Formula & System & Functional & Remark & (+/-) charge transition level below the CBM [eV] \\
\hline
low-density amorphous InGaZnO4 (5.53 g/cm³) with one O atom replaced by N & oxygen position formerly bound to one gallium (1.87 Å) and three indium atoms (2.11, 2.24, 2.42 Å) & DFT-HSE06 & a learned potential made the glass; not checked against measurements, and a related check on crystals missed; the RPA puts such levels lower in energy; one site in one model; includes a lasting rearrangement of the glass & 0.61 \\